Computed values

| formula | symmetry | case | functional | remark | result |
|---|---|---|---|---|---|
| gas-phase reaction ZrCp2(NH2)2 → ZrCp2(NH2) + NH2 | - | - | a collision-limit estimate on PBE0-D3(BJ) | not checked against measurements | log10 of an upper bound on the high-pressure rate constant in s⁻¹ (200 °C) -17.3; log10 of an upper bound on the high-pressure rate constant in s⁻¹ (300 °C) -11.2; log10 of an upper bound on the high-pressure rate constant in s⁻¹ (400 °C) -6.9 |
| adsorbed PCl$_{3}$ on bare W(110) | - | coverage 0.88 per nm², reacted: split into P (on W) and 3 × Cl (on W), 3 P-Cl bonds opened | rev-vdW-DF2 | the same calculation in r2SCAN+rVV10 missed its lab check; other products may be lower | reactive adsorption energy from the gas (negative if exothermic) -8.14 eV |
| the aqueous cleavage of the Si-Si bond of SiH2(SiH3)-SiH3 (a cluster model of silicon) by water (helped by H3PO4) | - | 3 further explicit waters, etchant at 1 mol/L, direct path with no adduct | ωB97M-V/SMD//B3LYP-D4 | this method missed its lab check | Gibbs energy barrier at 25 °C (largest rise from the reactants or any minimum reached first) 143.0 kJ/mol; log10 of the Eyring rate per bond in s⁻¹ (25 °C, 1 mol/L of etchant) -12.3; log10 of the second-order Eyring rate constant per bond in L mol⁻¹ s⁻¹ (25 °C, dilute limit) -12.3 |
| pair of neutral Ge and Ta atoms in vacuum | - | lowest electronic state found, classical scattering by the repulsive part of the potential, by centre-of-mass energy | scalar-relativistic LDA | not checked against measurements | momentum-transfer cross section (at 100 eV) 4.50 Å²; momentum-transfer cross section (at 300 eV) 2.90 Å²; momentum-transfer cross section (at 1000 eV) 1.65 Å²; momentum-transfer cross section (at 3000 eV) 0.931 Å² |
| the reaction PF* → F* + P* on Ru(0001) | - | - | optB88-vdW//rev-vdW-DF2 | the same calculation in rev-vdW-DF2 missed its lab check | activation barrier from the adsorbed reactant 0.82 eV |
| surface reaction SiI$_{3}$OCH(CH$_{2}$N(CH$_{3}$)$_{2}$)(CH$_{3}$)(ads) → SiI$_{2}$OCH(CH$_{2}$N(CH$_{3}$)$_{2}$)(CH$_{3}$)(ads) + I(ads) on NiSi$_{2}$(111) with Si termination | - | - | rev-vdW-DF2 | not checked against measurements | reaction energy (each species adsorbed separately) -1.19 eV |
| gas-phase dissociation AlMe(SMe)⁺ → AlMe + SMe⁺ | - | - | ωB97M-V//ωB97X-D3(BJ) | not checked against measurements | dissociation energy at 0 K 5.01 eV |
| reaction TiCpCl3* + Si* → TiCpCl2* + SiCl* on Si-terminated C54-TiSi2(111) | - | - | RPBE//rev-vdW-DF2 | this method puts whole depositions too far uphill; the surface itself rearranges | reaction energy (each species adsorbed separately) 0.17 eV |
| HfZrO4 | P-1 | C on Hf's site, an ordered alloy | r2SCAN with HSE06 band edges | a charge may not be stable; such peaks were too low in GaN | emission peak if radiative (hole capture at charge -1) 2.32 eV |
| first intermediate in the aqueous cleavage of the Si-Ge bond of Si(GeH3)3-GeH3 (a cluster model of SiGe) by F⁻ | - | 3 further explicit waters, etchant at 1 mol/L, associative path; at this point: adduct | ωB97M-V/SMD//B3LYP-D4 | - | Si-Ge Wiberg bond order (bond to the leaving group) 0.95; intrinsic atomic orbital charge on the central Si 0.38 e; intrinsic atomic orbital charge on the leaving Ge 0.21 e; Si-F Wiberg bond order (new bond) 0.29 |
| pristine Mo(110) | - | C atom (bonded to 3 H and C) of intact adsorbed RuCpEt(CO)2, coverage 0.89 per nm² | r2SCAN ΔSCF on r2SCAN+rVV10 geometries | its lab check passed, but had no case like this | core-level C 1s binding energy (from the Fermi level, calibrated to one measured line) 284.62 eV |
| H-covered Si(001)-2×1 | - | reaction H* + H* → H2(g) (recombinative desorption; both atoms leave one Si atom) with both atoms from the first of two neighbouring top atoms that aren't dimerised (SiH-H and GeH-H), 2.36 nm² cell | HSE06-D3(BJ)//r2SCAN+rVV10 | r2SCAN+rVV10 missed its lab check on barriers | activation barrier 1.98 eV; reverse barrier (from the adsorbed products) 0.21 eV |
| amorphous In-Ga-Zn oxide (In:Ga:Zn = 1:3:2) | - | O atom (neighbours Ga at 1.90 Å (which has 3 O), Ga at 1.91 Å (4 O), Ga at 1.97 Å (4 O); 2.18 Å from the defect) at an O vacancy (charge +1; the missing O was bonded to 3 Ga; nearest metals Ga at 1.9 Å, Ga at 1.9 Å, Ga at 2.1 Å, Ga at 3.5 Å and Ga at 3.6 Å) | DFT-r2SCAN | a learned potential made the glass; this form is never the stable one in HSE06 | net s spin on the atom (in its PAW sphere) 0.009 electrons; net p spin on the atom (in its PAW sphere) 0.044 electrons |
| parallel bilayer of SnSe2 on HfSe2 with its upper layer shifted 5/12 of the cell's long diagonal from AbC CaB stacking | - | sites lettered from the bottom, anions in capitals, strained to a common lattice, AbC AbC is at 1/3 | r2SCAN+rVV10 | not checked against measurements | energy relative to AbC AbC stacking 10.46 meV per unit cell; interlayer spacing between the facing atomic planes 3.204 Å; electrostatic potential step (vacuum above minus below) -19.4 mV |
| a-Si$_{2}$N$_{2}$O with mixed termination (1.7 NH$_{2}$ + 3.4 OH + 3.4 NH per nm²) | - | reaction N-H* + SnCl4 → N-SnCl3* + HCl, 1.18 nm² cell, gas at 10 Pa | transition-state theory on optB88-vdW//r2SCAN+rVV10 | r2SCAN+rVV10 missed its lab check on sticking probabilities; a higher saddle may lie on the way; an upper limit; its edge-sharing tetrahedra may be unusually reactive; one patch of a glass that a learned potential made; the slab has a lower form | log10 of the net rate per site in s⁻¹, ignoring competing reactions (150 °C) 2.6; log10 of the net rate per site in s⁻¹, ignoring competing reactions (250 °C) 2.5; log10 of the net rate per site in s⁻¹, ignoring competing reactions (350 °C) 2.0; log10 of the net rate per site in s⁻¹, ignoring competing reactions (450 °C) 1.6 |
| otherwise clean Si(001)-2×1, with its top layer of Ge | - | reaction SiH2CH3* → SiH(CH3)* + H* (decomposition of an adsorbed fragment; the group's H moves to a surface Ge atom that is three or more bonds from its site, and its Si atom bonds to a surface Ge atom that is two bonds from its site) at the two atoms of one dimer (Ge-SiH2CH3 and Ge-H), 2.36 nm² cell | RPBE//r2SCAN+rVV10 | r2SCAN+rVV10 missed its lab check on barriers; a state with two lone dangling bonds may have a lower, spin-polarized form; the saddle may be that of another motion | activation barrier 1.54 eV; reverse barrier 1.03 eV |